Computed values

Compound; Space group; System; Method; Electronic permittivity, as AMSET was given it
MgHg2Te3; Cc; -; perturbation theory (r²SCAN); 9.3
tetrasulfur dinitride; P4_2nm; -; perturbation theory (r²SCAN); 3.7
chalcopyrite CdGeP2; I-42d; temperature: 600, bands: hse06, carriers: electrons, doping: 19; perturbation theory (r²SCAN); 10.8
Cd3Se2S; Cc; -; perturbation theory (r²SCAN); 6.2
PS2; P2_1; -; perturbation theory (r²SCAN); 6.2
Ge3P4; I-42m; temperature: 600, bands: hse06, carriers: electrons, doping: 19; perturbation theory (r²SCAN); 13.3
Mg2GeSiP4; I-4; -; perturbation theory (r²SCAN); 8.1
InGa7As8; F-43m; -; perturbation theory (r²SCAN); 12.0